Calculations on AgF6PdRb2 (space group I4/mmm) with PBEsol yield an a of 6.112 Å and a cell length c of 8.649 Å.

Calculations on silicon substituting for gallium (Si_Ga) in Co2Ga2Ge (space group P-3m1) (sublattice concentration 1/12) with r2SCAN+rVV10+SOC yield an electronic density of states near the Fermi level (within about 0.4 eV) of 0.576 states/eV per atom.